Calculated properties

Compound; Space group; Case; Functional; HSE06+SOC band gap of the bands used [eV]
ordered SnSe0.5S0.5; Pmc21, No. 26; temperature: 600, bands: hse06, carriers: electrons, doping: 19; r2SCAN's bands fitted to HSE06's (with spin-orbit coupling); 0.85
wurtzite CdSe; P63mc; -; r2SCAN's bands fitted to HSE06's (with spin-orbit coupling); 1.45